formula, space group, system, functional, atomic volume [Å³/atom]
Cr5TaN6, Cm, no spin, DFT-PBE, 8.6
Si3GeO8, Pmmm, +0.5% uniaxial strain along [100], DFT-PBEsol, 8.3